## CdI2-type PdTe₂, +1% biaxial strain in the (0001) plane
PBE results
density of states within about 0.2 eV of the Fermi level: 0.504 states/eV per atom
energy relative to the unstrained cell: 1.527 meV/atom
mean in-plane stress, positive in tension: 1.081 GPa

## V₂CO [R3̄m, #166], -4.5% biaxial strain in the (0001) plane, other dimensions held
PBEsol results
density of states within about 0.2 eV of the Fermi level: 0.522 states/eV per atom
mean Fermi velocity: 4.197 10⁵ m/s
energy relative to the unstrained cell: 83.53 meV/atom
mean in-plane stress, positive in tension: -36.13 GPa

## Zr2SiGe [Pmmm], on the lattice of Ti2SiGe
PBE results
density of states within about 0.2 eV of the Fermi level: 0.384 states/eV per atom
mean Fermi velocity: 5.985 10⁵ m/s

## WRuN [P4/nmm, #129], -2.4% uniaxial strain along [100]
PBEsol results
density of states within about 0.2 eV of the Fermi level: 0.698 states/eV per atom
energy relative to the unstrained cell: 11.23 meV/atom
uniaxial stress, positive in tension: -13.33 GPa